Simulation summary

Crystal	Space group	Theory	Result
ScNbRh6	Fm-3m	r2SCAN	Bader volume averaged over Sc sites 9.1 Å3; Bader volume averaged over Nb sites 12.2 Å3; Bader volume averaged over Rh sites 15.9 Å3
LaPt5Sb	R-3	r2SCAN	Fermi-level DOS including spin-orbit effects 0.45 per eV per atom
YZr3N4	Cmmm	r2SCAN	G 160 GPa; Young's modulus E 392 GPa; negative ratio of transverse to axial strain 0.23; crystal density 6.91 g/cc; B 239 GPa; AU 0.13
CsCmS4	P4/nbm	r²SCAN+rVV10	average volume per atom 26.0 Å^3/atom
Li3Ca2PaS6	C2/m	r2SCAN	calculated energy band gap 2.37 eV
Y6Zn5Ga	Cmmm	r2SCAN	resistivity–mean free path product along the worst axis 18.2 ×10⁻¹⁶ Ω m²
Cs3AlO3	P21/c	r2SCAN	calculated hydrostatic deformation potential of the lowest direct gap (dE/d ln V) -5.75 eV; B 22.8 GPa
SrNi4Ge6	I-42m	r2SCAN	average Sr Bader charge 1.32 e; average Ni Bader charge -0.21 e; average Ge Bader charge -0.08 e